Relaxed structures from a DFT study of Fe on Ga's site at the As core of the Lomer edge dislocation in GaAs (F-43m)

They can include metastable forms and reference structures, such as a clean host or a free molecule. Learned potentials proposed many of the starting structures, and made any amorphous part.

The defect in the dipole's cell (As280FeGa279, charge +1, net moment 4 μB), relaxed in r2SCAN:
560
Lattice="19.9079 -20.1493 -2.0116 19.9108 20.1493 1.9971 0 0 16.0337" pbc="T T T"
Ga 19.953 -18.001 -0.01
As 22.048 -16.564 -0.013
As 18.079 -16.503 -0.011
Ga 24.445 -12.285 -0.013
Ga 20.454 -12.248 -0.012
Ga 16.557 -12.139 -0.011
Ga 12.637 -11.975 -0.007
As 26.519 -10.887 -0.011
As 18.542 -10.751 -0.011
As 22.465 -10.813 -0.012
As 10.619 -10.668 -0.005
As 14.645 -10.673 -0.01
Ga 8.621 -6.672 -0.001
Ga 12.605 -6.673 -0.009
Ga 16.515 -6.562 -0.011
Ga 20.389 -6.476 -0.01
Ga 24.405 -6.463 -0.009
Ga 28.516 -6.369 -0.016
Ga 32.542 -6.369 -0.016
As 10.617 -5.365 -0.004
As 6.715 -5.225 -0.001
As 14.515 -5.224 -0.007
As 18.372 -5.036 -0.008
As 22.334 -5.026 -0.008
As 26.379 -4.974 -0.003
As 34.677 -4.975 -0.005
Ga 9.392 -1.245 -0.005
Ga 11.826 -1.247 -0.001
Ga 5.545 -0.824 -0.003
Ga 15.678 -0.824 -0.005
Ga 1.535 -0.741 -0.002
Ga 19.698 -0.741 -0.007
Ga 23.736 -0.697 -0.006
Ga 37.321 -0.695 -0.013
Ga 27.798 -0.629 0.017
Ga 33.261 -0.628 0.013
As 30.528 -4.847 0.065
As 19.554 -19.399 1.994
Ga 18.3 -15.091 1.993
Ga 22.266 -15.142 1.992
As 20.336 -13.67 1.992
As 24.354 -13.741 1.991
As 16.481 -13.514 1.994
Ga 18.549 -9.359 1.993
Ga 22.475 -9.365 1.992
Ga 26.519 -9.39 1.993
Ga 30.528 -9.397 1.993
Ga 10.617 -9.327 1.999
Ga 14.641 -9.329 1.993
As 8.606 -8.013 2.003
As 12.631 -8.014 1.996
As 16.591 -7.93 1.994
As 20.486 -7.899 1.994
As 24.479 -7.928 1.993
As 28.519 -7.875 1.993
Ga 10.606 -4.035 2
Ga 6.83 -3.864 2.005
Ga 14.39 -3.863 1.995
Ga 18.17 -3.625 1.995
Ga 22.141 -3.594 1.995
Ga 26.242 -3.497 1.994
Ga 34.816 -3.496 1.992
Fe 30.53 -3.253 1.993
As 8.783 -2.52 1.997
As 12.439 -2.521 2.006
As 5.109 -2.215 2.001
As 16.117 -2.213 2
As 20.054 -2.145 1.998
As 24.06 -2.115 1.996
As 36.994 -2.114 1.989
As 28.229 -2.017 1.994
As 32.828 -2.016 1.991
Ga 8.187 1.905 1.998
Ga 13.035 1.903 2.003
Ga 4.057 2.097 2
Ga 17.172 2.094 2.001
Ga 21.191 2.146 1.999
Ga 25.127 2.211 1.997
Ga 35.932 2.213 1.988
Ga 28.799 2.676 1.993
Ga 32.26 2.677 1.992
As 10.615 3.1 2.001
As 6.245 3.462 1.997
As 14.986 3.455 2.005
As 19.095 3.58 2.003
As 23.067 3.644 2
As 26.775 3.935 1.995
As 34.282 3.936 1.99
As 30.529 4.28 1.992
Ga 8.607 7.718 2
Ga 12.63 7.717 2.001
Ga 16.698 7.86 2.003
Ga 20.69 7.897 2.002
Ga 24.59 8.009 1.998
Ga 28.511 8.174 1.994
As 10.619 9.239 2.001
As 14.626 9.26 2.002
As 18.679 9.331 2.003
As 22.603 9.394 2
As 26.503 9.475 1.998
Ga 24.626 13.585 1.999
Ga 16.743 13.686 2.002
Ga 20.755 13.672 2
As 18.811 15.122 1.999
As 22.772 15.111 1.997
As 30.529 -4.847 3.92
Ga 19.951 -18.002 3.998
As 22.046 -16.565 3.996
As 18.078 -16.504 3.999
Ga 24.445 -12.285 3.995
Ga 20.454 -12.248 3.996
Ga 16.556 -12.139 3.998
Ga 12.637 -11.975 4.001
As 26.519 -10.887 3.996
As 18.542 -10.751 3.997
As 22.465 -10.813 3.996
As 10.619 -10.668 4.003
As 14.645 -10.673 3.998
Ga 8.621 -6.672 4.008
Ga 12.605 -6.673 3.999
Ga 16.515 -6.562 3.998
Ga 20.389 -6.476 3.998
Ga 24.405 -6.462 3.995
Ga 28.516 -6.368 4.002
Ga 32.542 -6.369 4.003
As 10.617 -5.365 4.004
As 6.715 -5.225 4.008
As 14.515 -5.224 4.001
As 18.372 -5.035 4
As 22.334 -5.026 3.998
As 26.379 -4.974 3.99
As 34.677 -4.975 3.988
Ga 9.392 -1.244 4.003
Ga 11.826 -1.246 4.007
Ga 5.546 -0.824 4.005
Ga 15.678 -0.823 4.003
Ga 1.535 -0.741 4.006
Ga 19.698 -0.741 4.002
Ga 23.736 -0.696 3.998
Ga 37.321 -0.695 3.991
Ga 27.799 -0.629 3.972
Ga 33.261 -0.628 3.968
As 7.744 0.522 4.001
As 13.483 0.518 4.01
As 3.674 0.695 4.004
As 17.558 0.692 4.006
As 21.59 0.749 4.003
As 25.618 0.833 4.004
As 35.44 0.835 3.995
As 29.283 1.335 3.995
As 31.776 1.336 3.994
Ga 10.617 4.632 4.005
Ga 6.411 4.907 4.003
Ga 14.821 4.903 4.008
Ga 18.875 5.003 4.007
Ga 22.846 5.055 4.005
Ga 26.682 5.305 3.999
Ga 34.377 5.307 3.993
Ga 30.53 5.578 3.996
As 8.586 6.209 4.004
As 12.649 6.208 4.006
As 16.788 6.402 4.008
As 20.808 6.474 4.007
As 24.667 6.633 4.003
As 28.52 6.841 3.998
As 32.539 6.842 3.994
Ga 14.628 10.758 4.005
Ga 18.671 10.78 4.006
Ga 22.596 10.787 4.005
Ga 26.504 10.82 4.002
As 16.668 12.219 4.004
As 20.658 12.247 4.004
As 24.553 12.217 4.003
As 12.628 12.274 4.005
Ga 22.97 16.523 4.002
Ga 19.005 16.556 4.002
As 21.089 18.004 3.999
As 19.548 -19.401 6.002
Ga 18.299 -15.092 6.003
Ga 22.265 -15.142 6
As 20.335 -13.67 6.001
As 24.353 -13.741 5.999
As 16.48 -13.514 6.003
Ga 18.549 -9.359 6.001
Ga 22.474 -9.366 6
Ga 26.514 -9.397 6.002
Ga 10.617 -9.327 6.007
Ga 14.64 -9.329 6.002
As 8.606 -8.013 6.012
As 12.631 -8.013 6.004
As 16.591 -7.93 6.003
As 20.486 -7.899 6.002
As 24.478 -7.928 5.999
As 28.516 -7.884 5.998
Ga 10.606 -4.035 6.008
Ga 6.83 -3.864 6.013
Ga 14.391 -3.863 6.004
Ga 18.172 -3.625 6.003
Ga 22.147 -3.595 6.001
Ga 26.241 -3.522 5.993
Ga 34.817 -3.523 5.99
Ga 30.531 -3.408 5.953
As 8.783 -2.52 6.005
As 12.439 -2.521 6.014
As 5.108 -2.215 6.009
As 16.119 -2.214 6.008
As 20.059 -2.145 6.005
As 24.071 -2.115 6.002
As 36.984 -2.115 5.995
As 28.233 -2.023 5.987
As 32.825 -2.022 5.983
Ga 8.186 1.905 6.007
Ga 13.036 1.903 6.012
Ga 4.056 2.097 6.009
Ga 17.173 2.094 6.01
Ga 21.193 2.145 6.007
Ga 25.129 2.209 6.007
Ga 35.93 2.212 5.997
Ga 28.797 2.678 5.993
Ga 32.261 2.679 5.992
As 10.615 3.1 6.009
As 6.244 3.461 6.006
As 14.987 3.455 6.013
As 19.096 3.579 6.012
As 23.069 3.643 6.01
As 26.774 3.936 6.003
As 34.284 3.937 5.998
As 30.529 4.28 6
Ga 8.607 7.718 6.009
Ga 12.63 7.717 6.01
Ga 16.698 7.86 6.011
Ga 20.69 7.897 6.011
Ga 24.59 8.009 6.007
Ga 28.511 8.174 6.002
As 10.619 9.239 6.008
As 14.626 9.26 6.009
As 18.679 9.331 6.011
As 22.603 9.394 6.009
As 26.504 9.475 6.007
Ga 24.626 13.585 6.008
Ga 16.743 13.686 6.006
Ga 20.755 13.672 6.008
As 18.811 15.122 6.005
As 22.772 15.111 6.005
Ga 19.948 -18.003 8.006
As 22.044 -16.566 8.003
As 18.072 -16.508 8.005
Ga 24.443 -12.287 8.004
Ga 20.454 -12.248 8.004
Ga 16.556 -12.139 8.006
Ga 12.637 -11.975 8.009
As 26.517 -10.89 8.005
As 18.542 -10.751 8.006
As 22.465 -10.813 8.004
As 10.619 -10.667 8.012
As 14.644 -10.673 8.007
Ga 8.621 -6.671 8.016
Ga 12.605 -6.672 8.007
Ga 16.516 -6.562 8.006
Ga 20.389 -6.476 8.006
Ga 24.398 -6.469 8.004
Ga 28.481 -6.387 8.001
Ga 32.577 -6.387 8.001
As 10.617 -5.365 8.013
As 6.715 -5.225 8.016
As 14.515 -5.224 8.01
As 18.372 -5.035 8.008
As 22.334 -5.025 8.007
As 26.37 -4.975 8.003
As 34.686 -4.976 8.001
As 30.529 -4.859 7.998
Ga 9.391 -1.245 8.011
Ga 11.826 -1.247 8.015
Ga 5.543 -0.824 8.014
Ga 15.68 -0.824 8.011
Ga 1.531 -0.742 8.014
Ga 19.702 -0.742 8.01
Ga 23.744 -0.7 8.006
Ga 37.313 -0.699 7.999
Ga 27.836 -0.633 7.995
Ga 33.224 -0.632 7.992
As 7.743 0.521 8.009
As 13.484 0.517 8.018
As 3.67 0.694 8.012
As 17.561 0.691 8.014
As 21.596 0.746 8.011
As 25.633 0.821 8.008
As 35.424 0.823 7.999
As 29.285 1.345 8.003
As 31.773 1.346 8.001
Ga 10.617 4.631 8.014
Ga 6.41 4.907 8.011
Ga 14.822 4.902 8.016
Ga 18.877 5.003 8.015
Ga 22.847 5.054 8.014
Ga 26.683 5.306 8.007
Ga 34.376 5.307 8.001
Ga 30.53 5.577 8.004
As 8.585 6.208 8.012
As 12.649 6.207 8.014
As 16.789 6.402 8.016
As 20.809 6.473 8.016
As 24.667 6.633 8.011
As 28.52 6.842 8.007
As 32.538 6.842 8.003
Ga 10.62 10.744 8.015
Ga 14.633 10.751 8.015
Ga 18.672 10.78 8.014
Ga 22.596 10.787 8.013
Ga 26.504 10.82 8.011
As 16.668 12.219 8.01
As 20.659 12.247 8.012
As 24.553 12.217 8.012
As 12.632 12.264 8.01
Ga 22.967 16.523 8.01
Ga 18.999 16.554 8.008
As 21.084 18.003 8.007
As 19.548 -19.401 10.011
Ga 18.299 -15.093 10.008
Ga 22.264 -15.143 10.008
As 20.335 -13.67 10.008
As 24.352 -13.743 10.007
As 16.48 -13.514 10.011
Ga 18.549 -9.359 10.01
Ga 22.473 -9.368 10.009
Ga 26.512 -9.398 10.009
Ga 10.617 -9.326 10.016
Ga 14.64 -9.329 10.01
As 8.606 -8.013 10.02
As 12.631 -8.013 10.012
As 16.591 -7.93 10.011
As 20.486 -7.899 10.011
As 24.477 -7.929 10.01
As 28.518 -7.88 10.01
Ga 10.606 -4.035 10.016
Ga 6.829 -3.864 10.022
Ga 14.391 -3.863 10.012
Ga 18.174 -3.625 10.012
Ga 22.149 -3.596 10.012
Ga 26.239 -3.526 10.011
Ga 34.819 -3.526 10.008
Ga 30.531 -3.374 10.01
As 8.783 -2.52 10.014
As 12.439 -2.521 10.023
As 5.107 -2.215 10.018
As 16.12 -2.214 10.016
As 20.06 -2.146 10.014
As 24.073 -2.116 10.013
As 36.982 -2.116 10.006
As 28.234 -2.023 10.011
As 32.824 -2.023 10.008
Ga 8.185 1.904 10.015
Ga 13.037 1.902 10.02
Ga 4.054 2.096 10.017
Ga 17.175 2.093 10.018
Ga 21.196 2.144 10.015
Ga 25.137 2.202 10.014
Ga 35.922 2.204 10.005
Ga 28.796 2.678 10.01
Ga 32.262 2.679 10.008
As 10.615 3.099 10.017
As 6.243 3.46 10.014
As 14.988 3.454 10.021
As 19.099 3.578 10.02
As 23.074 3.638 10.017
As 26.775 3.936 10.012
As 34.283 3.937 10.006
As 30.529 4.279 10.009
Ga 8.606 7.714 10.017
Ga 12.631 7.714 10.019
Ga 16.7 7.858 10.02
Ga 20.69 7.897 10.019
Ga 24.59 8.009 10.015
Ga 28.511 8.174 10.011
As 10.619 9.235 10.018
As 14.628 9.257 10.018
As 18.679 9.331 10.018
As 22.604 9.394 10.017
As 26.504 9.476 10.015
Ga 24.626 13.585 10.016
Ga 16.751 13.679 10.015
Ga 20.756 13.671 10.016
As 18.812 15.122 10.013
As 22.771 15.111 10.014
Ga 19.951 -18.002 12.015
As 22.046 -16.565 12.012
As 18.078 -16.504 12.012
Ga 24.443 -12.288 12.011
Ga 20.454 -12.249 12.012
Ga 16.556 -12.139 12.015
Ga 12.637 -11.975 12.018
As 26.517 -10.89 12.013
As 18.542 -10.751 12.014
As 22.465 -10.813 12.013
As 10.619 -10.668 12.02
As 14.644 -10.673 12.015
Ga 8.621 -6.671 12.025
Ga 12.605 -6.672 12.016
Ga 16.516 -6.562 12.015
Ga 20.389 -6.476 12.015
Ga 24.398 -6.47 12.016
Ga 28.481 -6.387 12.018
Ga 32.577 -6.387 12.018
As 10.617 -5.365 12.021
As 6.715 -5.225 12.024
As 14.516 -5.224 12.018
As 18.372 -5.035 12.017
As 22.334 -5.026 12.017
As 26.37 -4.975 12.018
As 34.686 -4.976 12.017
As 30.529 -4.859 12.022
Ga 9.391 -1.244 12.02
Ga 11.826 -1.247 12.024
Ga 5.543 -0.824 12.022
Ga 15.68 -0.824 12.02
Ga 1.531 -0.742 12.023
Ga 19.702 -0.743 12.019
Ga 23.744 -0.7 12.02
Ga 37.313 -0.699 12.012
Ga 27.836 -0.633 12.027
Ga 33.224 -0.632 12.023
As 7.743 0.521 12.018
As 13.484 0.517 12.027
As 3.67 0.694 12.021
As 17.561 0.691 12.023
As 21.596 0.746 12.02
As 25.633 0.821 12.02
As 35.424 0.823 12.011
As 29.285 1.345 12.017
As 31.773 1.346 12.016
Ga 10.617 4.63 12.021
Ga 6.409 4.905 12.019
Ga 14.822 4.901 12.024
Ga 18.877 5.002 12.023
Ga 22.847 5.054 12.02
Ga 26.683 5.306 12.017
Ga 34.376 5.307 12.011
Ga 30.53 5.577 12.014
As 8.585 6.206 12.021
As 12.65 6.205 12.022
As 16.79 6.4 12.025
As 20.809 6.473 12.023
As 24.667 6.633 12.019
As 28.52 6.841 12.015
As 32.538 6.842 12.011
Ga 10.62 10.742 12.021
Ga 14.635 10.75 12.022
Ga 18.673 10.778 12.023
Ga 22.596 10.787 12.022
Ga 26.504 10.82 12.019
As 16.67 12.218 12.021
As 20.658 12.247 12.02
As 24.553 12.217 12.02
As 12.63 12.269 12.022
Ga 22.966 16.522 12.018
Ga 18.997 16.553 12.019
As 21.082 18.003 12.016
As 19.554 -19.399 14.019
Ga 18.3 -15.091 14.017
Ga 22.266 -15.142 14.017
As 20.336 -13.67 14.016
As 24.353 -13.741 14.016
As 16.48 -13.514 14.019
Ga 18.549 -9.359 14.018
Ga 22.474 -9.366 14.018
Ga 26.514 -9.397 14.017
Ga 10.617 -9.327 14.024
Ga 14.641 -9.329 14.018
As 8.606 -8.013 14.029
As 12.631 -8.014 14.021
As 16.591 -7.93 14.019
As 20.486 -7.899 14.019
As 24.478 -7.929 14.021
As 28.515 -7.884 14.021
Ga 10.606 -4.035 14.025
Ga 6.83 -3.864 14.03
Ga 14.391 -3.863 14.02
Ga 18.173 -3.625 14.021
Ga 22.148 -3.595 14.022
Ga 26.242 -3.523 14.029
Ga 34.817 -3.523 14.027
As 8.783 -2.52 14.022
As 12.439 -2.521 14.031
As 5.108 -2.215 14.026
As 16.119 -2.214 14.025
As 20.059 -2.145 14.023
As 24.071 -2.115 14.024
As 36.984 -2.115 14.017
As 28.233 -2.023 14.035
As 32.825 -2.023 14.032
Ga 8.186 1.904 14.023
Ga 13.036 1.902 14.029
Ga 4.056 2.096 14.025
Ga 17.174 2.093 14.026
Ga 21.193 2.145 14.024
Ga 25.128 2.209 14.021
Ga 35.93 2.211 14.012
Ga 28.797 2.678 14.027
Ga 32.261 2.679 14.025
As 10.615 3.099 14.026
As 6.243 3.461 14.023
As 14.987 3.454 14.03
As 19.097 3.579 14.028
As 23.068 3.643 14.024
As 26.774 3.936 14.02
As 34.283 3.937 14.015
As 30.529 4.28 14.018
Ga 8.606 7.714 14.024
Ga 12.631 7.714 14.026
Ga 16.7 7.858 14.027
Ga 20.691 7.896 14.027
Ga 24.59 8.009 14.024
Ga 28.511 8.174 14.02
As 10.619 9.235 14.025
As 14.628 9.257 14.026
As 18.679 9.331 14.028
As 22.603 9.394 14.025
As 26.504 9.475 14.023
Ga 24.626 13.585 14.025
Ga 16.751 13.678 14.026
Ga 20.756 13.671 14.025
As 18.812 15.122 14.024
As 22.771 15.111 14.023
Ga 30.531 -3.408 14.066
As 7.744 0.521 16.026
As 13.482 0.517 16.035
As 3.673 0.695 16.029
As 17.558 0.692 16.031
As 21.59 0.748 16.028
As 25.618 0.833 16.024
As 35.44 0.835 16.015
As 29.283 1.335 16.024
As 31.776 1.336 16.023
Ga 10.617 4.631 16.03
Ga 6.41 4.907 16.027
Ga 14.821 4.902 16.033
Ga 18.876 5.003 16.032
Ga 22.846 5.055 16.029
Ga 26.682 5.305 16.025
Ga 34.377 5.307 16.02
Ga 30.53 5.578 16.022
As 8.585 6.208 16.029
As 12.649 6.207 16.031
As 16.789 6.402 16.033
As 20.808 6.474 16.032
As 24.667 6.633 16.028
As 28.52 6.841 16.024
As 32.539 6.842 16.019
Ga 10.62 10.744 16.028
Ga 14.633 10.751 16.029
Ga 18.672 10.78 16.032
Ga 22.596 10.787 16.03
Ga 26.504 10.82 16.027
As 16.668 12.218 16.032
As 20.659 12.247 16.029
As 24.553 12.216 16.028
As 12.632 12.265 16.033
Ga 22.967 16.523 16.027
Ga 18.999 16.554 16.029
As 21.084 18.003 16.025
